{"formula": "Pd2NpSi2", "sg": "I4/mmm, no. 139", "xc": "HISS", "magnetic moment per atom [μ_B/atom]": 0.0}
{"formula": "HgMnTe2", "sg": "R-3m, no. 166", "case": "all spins aligned parallel", "xc": "LDA", "magnetic moment per atom [μ_B/atom]": 0.7}